{"formula": "V2TcSi (vanadium technetium silicide)", "sg": "P42/mmc", "xc": "r²SCAN", "enthalpy of formation [eV per atom]": -0.6}
{"formula": "ReBaO3N", "sg": "Pnma", "xc": "HSE", "enthalpy of formation [eV per atom]": -1.8}
{"formula": "NaInSe2", "sg": "R-3m", "xc": "HSEsol", "enthalpy of formation [eV per atom]": -0.9}
{"formula": "Li4Fe3F12", "sg": "C2", "xc": "r2SCAN+U", "enthalpy of formation [eV per atom]": -2.8}
{"formula": "CsNiO2", "sg": "I4/mcm", "xc": "r²SCAN", "enthalpy of formation [eV per atom]": -1.0}
{"formula": "Heusler Co2MnSb", "sg": "Fm-3m", "xc": "r²SCAN", "enthalpy of formation [eV per atom]": -0.2}
{"formula": "LaPtSn", "sg": "P-62m", "xc": "r²SCAN", "enthalpy of formation [eV per atom]": -1.2}
{"formula": "GaHCl2", "sg": "P-1", "xc": "r2SCAN+rVV10", "enthalpy of formation [eV per atom]": -0.9}
{"formula": "KMnTe2 (potassium manganese telluride)", "sg": "I-4m2", "xc": "HSE", "enthalpy of formation [eV per atom]": -0.7}
{"formula": "mercury oxide", "sg": "R-3", "xc": "r2SCAN+rVV10", "enthalpy of formation [eV per atom]": -0.4, "experimental value": "HgO (montroydite, Pnma): formation enthalpy -21.71 kcal/mol (red form)"}
{"formula": "NaInSnS4 (sodium indium tin sulfide)", "sg": "P4122", "xc": "r²SCAN", "enthalpy of formation [eV per atom]": -0.8}
{"formula": "NbMoF8 (niobium molybdenum fluoride)", "sg": "Cmmm", "xc": "r²SCAN", "enthalpy of formation [eV per atom]": -2.9}
{"formula": "α-germanium(II) selenide", "xc": "r2SCAN+rVV10", "enthalpy of formation [eV per atom]": -0.2, "experimental value": "formation enthalpy -50.3 kJ/mol (298.15 K, fluorine combustion calorimetry)"}
{"formula": "Sr(OH)Cl·H2O", "sg": "Cm", "xc": "r2SCAN+rVV10", "enthalpy of formation [eV per atom]": -1.8}
{"formula": "Mn2ThSiC", "sg": "Cmcm", "xc": "r²SCAN", "enthalpy of formation [eV per atom]": -0.5}
{"formula": "Cs3Co4O12 (cesium cobalt oxide)", "sg": "P-6m2", "xc": "r²SCAN", "enthalpy of formation [eV per atom]": -1.0}